First-principles data

Calculations on a substitutional Zr impurity at the Bi site in Bi₂O₂S (space group Pnnm) with the study of a defect in HSE06 (with r²SCAN's lattice and size correction) yield a deepest defect energy level above the VBM or below the CBM, whichever is closer (DFT-HSE06) of 0.41 eV.
With a hydrogen-like model (on r²SCAN's band mass), we obtain for Zr on Lu's site in LuBiO4 (space group P2/c) (remark: a hydrogen-like estimate) a deepest defect energy level above the VBM or below the CBM, whichever is closer (DFT-HSE06) of 0.00 eV and a HSE06 zirconium donor ionization energy of 0.00 eV.
With the study of a defect in HSE06 (with r²SCAN's lattice and size correction), we obtain for a substitutional Sn impurity at the Cd site in CuCdGaS₃ (space group Cm) a deepest defect energy level above the VBM or below the CBM, whichever is closer (DFT-HSE06) of 0.52 eV.
With the study of a defect in HSE06 (with r²SCAN's lattice and size correction), we obtain for Si on Mg's site in Mg2GeO4 (space group Pnma) a deepest defect energy level above the VBM or below the CBM, whichever is closer (DFT-HSE06) of 0.66 eV.